Computed values

Ru(0001) (clean surface), C atom (in C6H7; bonded to 3 H and C) of reacted Pt(MeCp)Me3 (split into C2H6Pt (on Ru), C6H7 (on Ru) and CH3 (on Ru)), surface coverage 0.99 nm⁻² by r²SCAN ΔSCF on r²SCAN+rVV10 geometries (remark: not checked against measurements; other products may be lower) => core-level C 1s binding-energy shift (relative to C bonded to 3 H and C in gaseous Pt(MeCp)Me3, after adding the adsorbate-free surface's work function) -1.30 eV, initial-state part of the C 1s shift (relative to C bonded to 3 H and C in gaseous Pt(MeCp)Me3, after adding the adsorbate-free surface's work function) 1.02 eV, final-state (screening) part of the C 1s shift (relative to C bonded to 3 H and C in gaseous Pt(MeCp)Me3, after adding the adsorbate-free surface's work function) -2.32 eV